Calculated properties

Formula & Symmetry & Case & Functional & Remark & Result \\
\hline
Ag$_3$SbTe$_3$ & R$\bar{3}$, rhombohedral & - & HSE06 with spin-orbit coupling where it matters, averaged at 300 K, over all directions & - & direction-averaged hole mass from HSE06 0.45 mₑ \\
Ca2ScSbO6 & P21/c & - & r2SCAN & - & D$_{calc}$ 4.68 g/cc; energy relative to competing phases -54 meV atom⁻¹; cohesive energy E$_c$ 5.73 eV atom⁻¹ \\
Hf6N & P-31m & - & r2SCAN & - & D$_{calc}$ 13.10 g/cc; energy relative to competing phases 11 meV atom⁻¹; cohesive energy E$_c$ 6.74 eV atom⁻¹; DOS at the Fermi level 0.66 per eV per atom \\
Pb7SnTe8 & Fm-3m & (100) surface & the study of adsorption in HSE06+D4 (starting from r2SCAN+rVV10's structures) & - & ΔE_O* (HSE06+D4) 2.08 eV \\
LaSnH (001) surface & Cmcm, orthorhombic & - & r2SCAN & - & vacuum work function 3.4 eV \\
SrGeO3 & Pm-3m & O vacancy & a hydrogen-like model (on r2SCAN's band mass) & a hydrogen-like estimate & E$_C$ − E$_D$ 0.01 eV; ionisation energy of the defect's deepest level with respect to the closer band edge 0.02 eV \\
PrNi$_4$B & P6/mmm, hexagonal & - & r2SCAN & - & bulk modulus B$_0$ 161 GPa \\
Na4Bi2O5 & P-1 & - & HSE06 & - & magnetization M 0.0 μB per atom \\